DFT results

crystal & case & method & remark & result \\
\hline
α-cristobalite SiO₂(101) with a surface fluorine density of 4.9 nm⁻² & etch step (*O)3SiF + COF2(g) → (*O)2SiF2 + *OCOF (COF2 breaking the Si-O back bond), simulation box with 1.63 nm² in-plane area & RPBE//r2SCAN+rVV10 & r2SCAN+rVV10 missed its lab check on barriers & activation barrier (from the adsorbed state) 2.22 eV; transition-state energy (relative to the separated reactants) 2.35 eV; reverse barrier 1.23 eV; overall barrier (largest rise from any state to a later one) 2.35 eV \\
aqueous oxidation of the Si-H bond of Si(AsH2)(SiH3)(OH)-H (a cluster model of silicon with arsenic) by H2O2 & stepwise oxidative pathway, 1 M etchant, 3 added explicit waters & ωB97M-V/C-PCM//B3LYP-D4 & this method missed its lab check; the change with temperature is unreliable & log10 of the Eyring rate per bond in s⁻¹ (80 °C, 1 mol/L of etchant) -8.3 \\